Simulation summary

Si vacancy with 2 added H atoms near the HfO2/Si(001) interface, depth 3.1 Å in the Si, upper (001) face against HfO2, interface 1 | HSE06 (remark: one site in one model; not checked against measurements) | binding energy (positive if bound) relative to 2 separate atoms of interstitial H 7.9 Å into the Si (Fermi level at the CBM of Si): 3.84 eV